DFT results

| Crystal | Space group | Method | Result |
|---|---|---|---|
| Ga2CoFe3V2 | R3m | MACE-MPA-0 (machine-learned potential) | lowest ω_opt(Γ) (< 0 if imaginary) 138.0 cm^-1 |
| Ge3STe2 | I4/mmm | MACE-MPA-0 (machine-learned potential) | formation enthalpy -0.09 eV atom⁻¹ |